DFT results

4H-SiC in P6_3mc, In at the C position, 4H polytype, hexagonal (h) C site, charge -1, no free-carrier scattering, 1e20 defects/cm³, averaged over directions by HSE06 (partly with r2SCAN force constants) + T-matrix and Boltzmann transport (remark: the same calculation in r2SCAN missed its lab check on dopants that give free carriers; the defect's scattering is probably a little low; from a small supercell, whose images affect the defect strongly) → lattice thermal conductivity at 200 K 206 W/(m K), lattice thermal conductivity at 400 K 114 W/(m K), lattice thermal conductivity at 600 K 83.8 W/(m K)
beta-Ga2O3, Li in an interstitial position, charge +1, no free-carrier scattering, 1e20 defects/cm³, averaged over directions by PBEsol (partly with r2SCAN force constants) + T-matrix and Boltzmann transport (remark: the same calculation in r2SCAN missed its lab check on dopants that give free carriers; the defect's scattering is probably a little low) → lattice thermal conductivity at 200 K 23.0 W/(m K), lattice thermal conductivity at 400 K 11.0 W/(m K), lattice thermal conductivity at 600 K 7.33 W/(m K)
wurtzite InN, Al at the In position, neutral, 1e20 defects/cm³, averaged over directions by r2SCAN + T-matrix and Boltzmann transport (remark: this method missed its lab check) → lattice thermal conductivity at 200 K 94.9 W/(m K), lattice thermal conductivity at 400 K 49.6 W/(m K), lattice thermal conductivity at 600 K 33.8 W/(m K)
diamond cubic Si in Fd-3m, substitutional Rh, charge +1, no free-carrier scattering, 1e20 defects/cm³ by PBEsol (partly with r2SCAN force constants) + T-matrix and Boltzmann transport (remark: the same calculation in r2SCAN missed its lab check on dopants that give free carriers; from a small supercell, whose images affect the defect strongly) → lattice thermal conductivity at 200 K 91.5 W/(m K), lattice thermal conductivity at 400 K 50.3 W/(m K), lattice thermal conductivity at 600 K 35.3 W/(m K)